DFT results

Crystal, Case, Method, Remark, Electron affinity [eV]
BiInSe3, "2D sheet, +0.8% in-plane biaxial strain", DFT-PBE, doubtful, 5.10
lead(II) selenide (PbSe), "2D sheet, +2% in-plane biaxial strain", PW91, -, 3.38